First-principles data

Compound; Space group; Method; Compression modulus [GPa]
GaAlCu2O4; R-3m, No. 166; DFT-PBEsol; 175